{"formula": "interstitial B at the Σ5 (310)[001] symmetric tilt grain boundary in θ-CuAl2", "case": "1.1 solute atoms per nm²", "xc": "PBEsol", "remark": "not checked against measurements; may include another fault beside the boundary", "segregation energy from the same sort of site in bulk CuAl2 (negative if bound) (most stable site) [eV]": -0.34}